First-principles data

Calculations on an O atom (neighbours In at 2.08 Å (which has 5 O), In at 2.12 Å (5 O), In at 2.33 Å (6 O), In at 2.34 Å (6 O)) in amorphous InGaZnO4 of low density (5.53 g/cm³) (defect-free, quenched sample 1, 1 eV broadening, energy scale calibrated to ZnO's measured peak) with r2SCAN with half a core hole (remark: not checked against measurements; a learned potential made the glass) yield a X-ray absorption cross-section σ at O K-edge peak 1 of 3 of 1.36 Mb, an O K-edge XANES peak height (absolute cross section, 2nd of 3 peaks) of 0.71 Mb and a σ_peak (O K-edge XAS, peak 3 of 3) of 0.70 Mb.